First-principles data

crystal, case, functional, Bader charge on Cd for defect charge state q = +1 [e], Bader charge on Cd for defect charge state q = 0 [e], Bader charge on Cd for defect charge state q = -1 [e]
zinc-blende BP, Cd-for-B substitution, r2SCAN, 0.43, 0.41, 0.37